Calculated properties

We ran HSE on the SnIn2Br2I2(001) surface (C2/m, No. 12) (15.0-Å-thick slab) and found that its calculated smallest direct gap is 2.036 eV. When the point defect Rb_Ba in HfTi2BaO6 (Pmn2_1, No. 31) (sublattice concentration 1/4) is calculated with r²SCAN, the total magnetization of the cell is 7 Bohr magnetons and the maximum site-projected spin moment is 0.697 Bohr magnetons.